crystal & space group & case & method & remark & total magnetic moment per atom [μB/atom] \\
\hline
Fe₂MnNi₂ & R3̄m, #166 & - & BEEF-vdW & - & 1.99 \\
Al₂GeMn & - & (001)-cut slab, about 8 Å thick (on the ordered crystal's own axes), with Ga for the outermost Al & DFT (r2SCAN) & - & 0.80 \\
Cu₂F₆La (110) & C2/m, #12 & 3.7 Å film & HISS & - & 0.11 \\
Ru2Ni2Cu3 & R3m & (11-20) surface, 6.4 Å film & DFT (PBEsol) & - & 0.12 \\
MgNiO₄Zn₂ & Cmmm, #65 & - & DFT (LDA) & - & 0.25 \\
Co₂Sb₂Sr (101) & I4/mmm, #139 & 12.0 Å film & HISS & - & 0.77 \\
Ni₂PdPt (112̄0) & R3m, #160 & 8.0 Å film & DFT (r2SCAN) & - & 0.63 \\
Fe₂La₃N₃P₂ (100) & I4/mmm, #139 & 3.8 Å film & DFT (PBEsol) & - & 0.20 \\
Fe₄Ge₂Y & - & (100)-cut slab, about 7 Å thick, with Pb for the outermost Ge & DFT (r2SCAN) & - & 1.26 \\
AgSrTe₃V & P2₁/m, #11 & - & PBEsol+SOC & - & 0.34 \\
CaBe2Ge2-type Co₂P₂Th (100) & - & 6.0 Å film & hybrid DFT (HSE06) & - & 0.42 \\
L21 Co₂GeTi (110) & - & 6.1 Å film & DFT (r2SCAN) & doubtful & 0.33 \\
Ca₃Fe₂O₉Ru & P3̄m1, #164 & - & DFT (PBEsol) & - & 0.62 \\
NaRhF6 & Fm-3m & (001) surface, 8.3 Å film & DFT (r2SCAN) & - & 0.25 \\
MnNi₂Zn (100) & I4/mmm, #139 & 5.6 Å film & DFT (r2SCAN) & - & 1.22 \\
AlH₆Nd (112̄0) & R3̄m, #166 & 6.3 Å film & PBEsol+SOC & - & 0.37 \\